Crystal; Symmetry; Method; Heat of formation [eV/atom]
tetragonal PtCuGa4 intermetallic; P4/mmm; r²SCAN; -0.36